compound & theory & remark & result \\
\hline
film of MgAg on H-terminated diamond(001) & r2SCAN with HSE06 band edges & this method failed its lab check & Schottky barrier to the conduction band 4.49 eV; Schottky barrier to the valence band 0.81 eV \\
Pd(111)/wolframite-structured InTaO$_4$($\bar{1}$11) & r2SCAN+rVV10 with HSE06 band edges & - & Schottky barrier to the conduction band 2.51 eV \\
film of VRh$_3$ on F-terminated diamond(110) & r2SCAN with HSE06 band edges & this method failed its lab check & Schottky barrier to the conduction band 1.05 eV; Schottky barrier to the valence band 4.25 eV \\
film of Rh$_2$Ge on InAs(110) & r2SCAN with HSE06 band edges & this method failed a lab check: a barrier's change between two contacts on one III–V crystal; this method failed a lab check: a barrier's change between two nitrides or other such compounds on Si or Ge & Schottky barrier to the conduction band -0.34 eV; Schottky barrier to the valence band 0.59 eV \\
Ru(0001)/Al$_2$O$_3$(0001) (corundum type) & r2SCAN+rVV10 with HSE06 band edges & - & Schottky barrier to the conduction band 5.38 eV \\
ZrIr3 on 3C-SiC(110) & r2SCAN with HSE06 band edges & this method failed its lab check & Schottky barrier to the conduction band 0.81 eV; Schottky barrier to the valence band 1.41 eV \\
Fm-3m LaSb(100) on Pmc21 ScAlN2(010) [wurtzite (10-10)] & r2SCAN+rVV10 with HSE06 band edges & this method failed a lab check: a barrier's change between two metals on one substrate & Schottky barrier to the conduction band 2.11 eV; Schottky barrier to the valence band 2.10 eV \\
delafossite PtCoO$_2$(01$\bar{1}$2)/cuprite Cu$_2$O(110) interface & r2SCAN+rVV10 with HSE06 band edges & this method failed a lab check: a barrier's change between two metals on one substrate & Schottky barrier to the conduction band 1.11 eV; Schottky barrier to the valence band 0.84 eV \\